Calculated properties

| crystal | space group | system | method | calculated band gap [eV] | measured |
|---|---|---|---|---|---|
| TiO2 (titanium(IV) oxide) | Pnma, #62 | (001) surface, 9.1 Å film | DFT (PBE) | 2.49 | bulk TiO2 (phase not stated): band gap 3.0 eV (bulk) |
| Ta2Si | I4/mcm | (101) surface, 7.9 Å film | DFT (r2SCAN) | 0.00 | bulk Ta2Si (I4/mcm): band gap 0 eV (metallic, no gap) |
| beta-Ga2Se3 | Cc | - | PBE0@PBE | 2.67 | band gap 2.04 eV (β, 77 K, indirect, electroabsorption) |
| PbSnO2 | P4/nmm, #129 | atomically thin sheet, 4 layers | HSE06@PBE | 1.43 | - |